Calculated properties

Within ωB97M-V/SMD//B3LYP-D4 with no outer waters, aqueous-phase [ReO₂F₃(HF)] (distorted octahedral coordination, spin singlet) is found to have a min. Re-F Wiberg bond order (WBO) of 0.55, a highest rhenium–fluorine Wiberg bond order of 0.64, a Wiberg bond order from Re to HF of 0.09, a lowest Wiberg bond index (WBI) among the rhenium–oxo bonds of 1.75 and a maximum rhenium–oxo bond order (Wiberg) of 1.82. aqueous-phase [ReO₂F₃(H₂O)] (distorted octahedral coordination, spin singlet) was studied in ωB97M-V/SMD//B3LYP-D4 with no outer waters, where its min. Re-F Wiberg bond order (WBO) equals 0.50, its highest rhenium–fluorine Wiberg bond order equals 0.62, its lowest Wiberg bond index (WBI) among the rhenium–oxo bonds equals 1.74, its maximum rhenium–oxo bond order (Wiberg) equals 1.79 and its WBI(Re–OH₂) equals 0.23.